Relaxed structures from a DFT study of Pd on Ge's site in GeO2 (P42/mnm)

They can include metastable forms and reference structures, such as a clean host or a free molecule. Learned potentials proposed many of the starting structures, and made any amorphous part.

A periodic cell (Ge47O96Pd, charge -1, net moment 1 μB), relaxed in HSE06:
144
Lattice="0 8.8233 8.6103 8.8233 0 -8.6103 0 8.8233 -8.6103" pbc="T T T"
O 7.5 7.5 -14.451
Ge 8.815 8.815 -14.359
O 8.087 5.148 -12.916
Pd 6.617 6.617 -12.916
O 5.148 8.087 -12.916
O 7.963 9.669 -12.916
Ge 6.616 11.024 -12.916
Ge 8.815 8.815 -11.472
Ge 4.383 8.852 -11.481
O 5.757 10.199 -11.471
O 7.477 11.885 -11.483
O 7.5 7.5 -11.38
O 7.97 14.088 -10.05
O 7.984 5.251 -10.042
Ge 6.618 6.617 -10.029
O 5.251 7.984 -10.042
O 3.549 9.686 -10.038
O 7.983 9.698 -10.034
Ge 6.622 11.033 -10.044
O 5.271 12.386 -10.044
O 7.47 3.061 -8.611
Ge 4.411 4.411 -8.608
Ge 8.82 4.415 -8.612
O 5.764 5.764 -8.594
O 3.061 7.47 -8.611
O 7.471 7.471 -8.594
Ge 4.415 8.82 -8.612
O 5.765 10.174 -8.611
O 7.47 11.884 -8.61
Ge 8.82 13.238 -8.608
O 7.983 0.874 -7.187
Ge 6.622 2.209 -7.176
O 5.271 3.563 -7.177
O 3.563 5.271 -7.177
O 7.97 5.265 -7.171
Ge 2.209 6.621 -7.176
Ge 6.617 6.617 -7.167
O 0.875 7.983 -7.187
O 5.265 7.97 -7.171
O 3.558 9.677 -7.177
O 7.964 9.672 -7.177
Ge 2.206 11.029 -7.174
Ge 6.613 11.026 -7.176
O 5.252 12.36 -7.187
O 7.984 14.075 -7.179
Ge 6.617 15.441 -7.192
O 3.065 3.065 -5.757
O 5.735 14.558 -5.841
O 5.757 1.375 -5.75
O 7.477 3.062 -5.737
Ge 4.407 4.407 -5.741
O 1.375 5.757 -5.75
O 5.764 5.764 -5.736
O 3.062 7.476 -5.737
O 7.471 7.471 -5.736
Ge 4.41 8.824 -5.74
O 1.351 10.175 -5.739
O 5.758 10.173 -5.737
O 3.06 11.884 -5.739
O 7.478 11.86 -5.75
Ge 4.42 13.244 -5.748
O 3.502 0.909 -4.305
Ge 2.206 2.206 -4.305
O 0.909 3.503 -4.305
O 5.267 3.561 -4.305
O 3.561 5.267 -4.305
O 7.97 5.265 -4.305
Ge 2.2 6.616 -4.305
Ge 6.618 6.617 -4.305
O 0.846 7.963 -4.305
O 5.265 7.97 -4.305
O 3.557 9.678 -4.305
O 7.968 9.674 -4.305
Ge 2.206 11.029 -4.305
Ge 6.619 11.035 -4.305
O 0.855 12.38 -4.305
O 5.272 12.389 -4.305
O 3.566 14.096 -4.305
Ge 2.211 15.442 -4.305
O 3.065 3.065 -2.854
Ge 0.029 4.383 -2.871
Ge 4.407 4.407 -2.869
O 1.375 5.757 -2.861
O 5.764 5.763 -2.874
O 3.062 7.476 -2.873
O 7.471 7.471 -2.874
Ge 4.41 8.824 -2.871
O 1.351 10.175 -2.872
O 5.758 10.173 -2.873
O 3.06 11.884 -2.872
O 7.478 11.86 -2.861
Ge 0.001 13.234 -2.871
Ge 4.42 13.244 -2.862
O 1.35 14.582 -2.873
O 3.036 16.301 -2.861
O 5.735 14.558 -2.77
Ge 2.206 2.206 -1.432
O 0.863 3.549 -1.428
O 3.563 5.271 -1.433
Ge 2.209 6.621 -1.434
Ge 6.618 6.617 -1.443
O 0.875 7.983 -1.423
O 5.265 7.97 -1.44
O 3.558 9.677 -1.433
O 7.964 9.672 -1.433
Ge 2.206 11.029 -1.436
Ge 6.614 11.026 -1.434
O 0.854 12.381 -1.433
O 5.252 12.36 -1.423
O 3.537 14.075 -1.423
Ge 2.202 15.437 -1.434
O 0.848 16.787 -1.433
Ge 0 0 -0.002
O 1.353 1.353 0.001
O 3.059 3.058 0.001
Ge 4.411 4.411 -0.002
O 1.351 5.765 -0.001
O 5.764 5.764 -0.017
O 3.061 7.47 0.001
O 7.471 7.471 -0.017
Ge 0 8.824 0.002
Ge 4.415 8.82 0.002
O 1.353 10.176 -0.001
O 5.765 10.174 0.001
O 3.059 11.882 -0.001
O 1.351 14.588 0.001
O 0.854 3.558 1.433
O 3.537 5.252 1.423
Ge 2.202 6.613 1.434
O 0.848 7.964 1.433
O 5.251 7.984 1.431
O 3.549 9.686 1.428
Ge 2.206 11.029 1.432
O 0.863 12.372 1.428
Ge 0.001 4.41 2.871
O 1.35 5.758 2.873
O 3.036 7.478 2.861
Ge 0.004 8.828 2.869
Ge 4.383 8.852 2.87
O 1.346 10.17 2.854
Ge 0.029 13.206 2.87
O 0.851 7.968 4.305
Ge 0.004 8.828 5.741
O 1.346 10.17 5.756

A periodic cell (Ge47O96Pd), relaxed in HSE06:
144
Lattice="0 8.8233 8.6103 8.8233 0 -8.6103 0 8.8233 -8.6103" pbc="T T T"
O 7.47 7.473 -14.347
Ge 8.815 8.831 -14.338
Ge 6.617 6.616 -12.915
O 5.267 7.97 -12.918
O 7.965 9.682 -12.91
Ge 8.821 4.409 -11.476
O 7.471 7.471 -11.479
Ge 4.414 8.826 -11.485
O 5.765 10.176 -11.481
O 7.47 11.882 -11.481
Ge 8.821 13.232 -11.485
O 5.273 7.976 -10.052
O 3.564 9.685 -10.052
O 7.962 14.083 -10.052
O 7.968 5.265 -10.043
Ge 6.618 6.619 -10.046
O 7.968 9.679 -10.043
Ge 6.617 11.029 -10.047
O 5.267 12.38 -10.043
O 3.075 7.487 -8.688
O 7.471 3.059 -8.611
Ge 8.821 4.41 -8.609
O 5.765 5.762 -8.614
O 7.468 7.473 -8.608
Ge 4.417 8.829 -8.615
O 5.764 10.176 -8.609
O 3.061 11.879 -8.608
O 7.47 11.882 -8.609
Ge 4.412 13.234 -8.608
Ge 8.818 13.229 -8.615
O 5.767 14.585 -8.608
O 7.968 0.856 -7.175
Ge 6.617 2.206 -7.175
O 5.267 3.556 -7.175
O 3.585 5.238 -7.175
O 7.968 5.264 -7.175
Pd 2.206 6.618 -7.175
Ge 6.614 6.616 -7.175
O 0.826 7.997 -7.175
O 5.254 7.963 -7.175
O 3.551 9.666 -7.175
O 7.968 9.679 -7.175
Ge 2.204 11.026 -7.175
Ge 6.617 11.029 -7.175
O 5.267 12.379 -7.175
O 7.981 14.095 -7.175
Ge 6.621 15.442 -7.175
O 5.764 1.352 -5.74
O 3.061 3.058 -5.737
O 7.471 3.059 -5.74
Ge 4.419 4.404 -5.727
Ge 8.821 4.41 -5.742
O 1.337 5.748 -5.662
O 5.765 5.762 -5.737
O 3.075 7.487 -5.662
O 7.468 7.473 -5.742
Ge 4.417 8.829 -5.736
O 1.35 10.177 -5.737
O 5.764 10.176 -5.741
O 3.061 11.879 -5.742
O 7.47 11.882 -5.741
Ge 4.412 13.234 -5.742
Ge 8.818 13.229 -5.736
O 5.767 14.585 -5.742
O 3.559 0.855 -4.308
Ge 2.205 2.206 -4.304
Ge 6.617 2.206 -4.305
O 5.27 3.553 -4.3
O 3.564 5.259 -4.294
O 7.968 5.265 -4.308
Ge 2.206 6.618 -4.269
Ge 6.618 6.619 -4.304
O 0.848 7.976 -4.294
O 5.273 7.976 -4.298
O 3.564 9.685 -4.298
O 7.968 9.679 -4.307
Ge 2.207 11.029 -4.304
Ge 6.617 11.029 -4.303
O 0.853 12.38 -4.308
O 5.267 12.38 -4.307
O 3.559 14.087 -4.312
O 7.962 14.083 -4.298
O 3.059 3.06 -2.869
Ge 4.412 4.411 -2.865
O 1.351 5.763 -2.85
O 5.763 5.764 -2.869
O 3.061 7.472 -2.85
O 7.471 7.471 -2.872
Ge -0.001 8.824 -2.865
Ge 4.414 8.826 -2.866
O 1.352 10.175 -2.869
O 5.765 10.176 -2.869
O 3.059 11.883 -2.872
O 7.47 11.882 -2.869
Ge 4.412 13.234 -2.876
O 1.351 14.586 -2.89
O 5.763 14.587 -2.872
O 3.061 16.296 -2.89
Ge 2.206 15.441 -1.471
Ge 2.207 2.206 -1.436
O 0.853 3.557 -1.432
O 3.559 5.264 -1.428
Ge 2.206 6.618 -1.421
Ge 6.617 6.616 -1.436
O 0.852 7.971 -1.428
O 5.267 7.97 -1.432
O 3.559 9.678 -1.432
O 7.965 9.682 -1.441
Ge 2.205 11.029 -1.436
Ge 6.617 11.029 -1.435
O 0.848 12.374 -1.442
O 5.27 12.377 -1.441
O 3.564 14.083 -1.446
O 0.848 16.799 -1.446
O 1.337 14.572 -0.078
O 1.35 1.354 -0.004
O 1.351 5.763 0.006
O 3.06 7.472 0.006
O 7.47 7.473 -0.004
Ge -0.001 8.824 0.002
Ge 4.414 8.825 0.001
Ge 8.815 8.831 -0.013
O 1.35 10.179 0.002
O 5.764 10.176 0
O 3.061 11.881 -0.004
Ge 4.419 13.227 -0.013
O 0.853 3.556 1.435
O 3.559 5.264 1.435
Ge 2.206 6.618 1.435
O 0.853 7.971 1.435
O 5.267 7.971 1.435
O 3.559 9.679 1.435
Ge 2.207 11.033 1.435
O 0.86 12.393 1.435
O 1.351 5.763 2.865
O 3.06 7.472 2.865
Ge -0.001 8.824 2.868
Ge 4.414 8.825 2.869
O 1.35 10.179 2.868
Ge 2.206 6.618 4.291
O 0.852 7.971 4.298
O 0.848 12.374 4.312
Ge -0.001 8.824 5.735
O 1.352 10.175 5.739

A periodic cell (Ge47O96Pd), relaxed in HSE06:
144
Lattice="0 8.8233 8.6103 8.8233 0 -8.6103 0 8.8233 -8.6103" pbc="T T T"
O 7.487 7.487 -14.43
O 7.997 5.238 -12.916
Pd 6.617 6.618 -12.916
O 5.238 7.997 -12.916
O 7.963 9.666 -12.916
Ge 4.403 8.831 -11.469
O 5.762 10.177 -11.478
O 7.473 11.88 -11.483
O 7.487 7.487 -11.403
O 7.971 14.087 -10.053
O 7.976 5.259 -10.035
Ge 6.617 6.618 -10.011
O 5.259 7.976 -10.035
O 3.553 9.682 -10.041
O 7.976 9.685 -10.04
Ge 6.618 11.03 -10.046
O 5.264 12.38 -10.049
O 7.471 3.06 -8.61
Ge 4.409 4.409 -8.607
O 5.762 5.763 -8.591
O 3.06 7.471 -8.61
O 7.472 7.472 -8.591
Ge 4.411 8.824 -8.606
O 5.764 10.175 -8.61
O 7.471 11.883 -8.613
O 7.976 0.861 -7.183
Ge 6.619 2.206 -7.177
O 5.264 3.557 -7.174
O 3.556 5.265 -7.174
O 7.971 5.264 -7.169
Ge 2.206 6.619 -7.177
Ge 6.617 6.618 -7.162
O 0.861 7.976 -7.183
O 5.264 7.971 -7.169
O 3.556 9.679 -7.174
O 7.97 9.679 -7.174
Ge 2.206 11.029 -7.178
Ge 6.616 11.029 -7.177
O 5.259 12.374 -7.183
O 7.976 14.083 -7.188
Ge 6.617 15.441 -7.212
O 5.748 14.572 -5.819
O 5.762 1.354 -5.745
O 3.059 3.059 -5.741
O 7.473 3.056 -5.739
Ge 4.41 4.41 -5.74
O 1.354 5.762 -5.745
O 5.763 5.763 -5.736
O 3.056 7.473 -5.739
O 7.472 7.472 -5.736
Ge 0.006 8.829 -5.746
Ge 4.411 8.824 -5.739
O 1.353 10.176 -5.74
O 5.762 10.179 -5.739
O 3.059 11.882 -5.74
O 7.473 11.881 -5.745
Ge 4.406 13.229 -5.746
O 3.556 0.856 -4.306
Ge 2.206 2.206 -4.306
Ge 6.616 2.202 -4.306
O 0.856 3.556 -4.306
O 5.264 3.556 -4.306
O 3.556 5.265 -4.306
O 7.971 5.264 -4.306
Ge 2.202 6.616 -4.306
Ge 6.617 6.618 -4.306
O 0.842 7.963 -4.306
O 5.264 7.971 -4.306
O 3.556 9.679 -4.306
O 7.97 9.679 -4.306
Ge 2.206 11.029 -4.306
Ge 6.619 11.033 -4.306
O 0.856 12.379 -4.306
O 5.272 12.393 -4.306
O 3.569 14.095 -4.306
O 3.059 3.059 -2.871
Ge 0.008 4.404 -2.858
Ge 4.41 4.41 -2.872
O 1.354 5.762 -2.867
O 5.763 5.763 -2.877
O 3.056 7.473 -2.873
O 7.472 7.472 -2.877
Ge 0.006 8.829 -2.866
Ge 4.411 8.824 -2.873
O 1.353 10.176 -2.872
O 5.762 10.179 -2.873
O 3.059 11.882 -2.872
O 7.473 11.881 -2.867
Ge 0.001 13.234 -2.873
Ge 4.406 13.229 -2.866
O 1.355 14.585 -2.873
O 3.058 16.296 -2.867
O 5.748 14.572 -2.793
Ge 6.617 6.618 -1.45
Ge 2.206 2.206 -1.436
O 0.858 3.553 -1.43
O 3.556 5.265 -1.439
Ge 2.206 6.619 -1.435
O 0.861 7.976 -1.429
O 5.264 7.971 -1.443
O 3.556 9.679 -1.438
O 7.97 9.679 -1.439
Ge 2.206 11.029 -1.434
Ge 6.616 11.029 -1.435
O 0.855 12.38 -1.438
O 5.259 12.374 -1.429
O 3.55 14.082 -1.429
Ge 2.205 15.44 -1.435
O 0.855 16.794 -1.439
Ge 0.003 0.003 -0.005
O 1.353 1.353 -0.002
O 3.059 3.059 -0.002
Ge 0.001 4.411 0.005
Ge 4.409 4.409 -0.005
O 1.352 5.764 0.001
O 5.762 5.763 -0.021
O 3.06 7.471 -0.002
O 7.472 7.472 -0.021
Ge 0.003 8.826 0.003
Ge 4.411 8.824 -0.006
O 1.353 10.176 0
O 5.764 10.175 -0.002
O 3.059 11.882 0
Ge 0.001 13.234 -0.006
O 1.352 14.587 -0.002
O 0.855 3.556 1.436
O 3.55 5.259 1.427
Ge 2.205 6.616 1.433
O 0.855 7.97 1.437
O 5.259 7.976 1.423
O 3.553 9.682 1.429
Ge 2.206 11.029 1.434
O 0.858 12.377 1.429
Ge 0.001 4.411 2.871
O 1.355 5.762 2.871
O 3.058 7.473 2.866
Ge 0.002 8.825 2.871
Ge 4.404 8.831 2.856
O 1.352 10.176 2.869
Ge 0.008 13.227 2.856
Ge 2.209 6.619 4.304
O 0.856 7.971 4.304
Ge 0.002 8.825 5.738
O 1.352 10.176 5.739
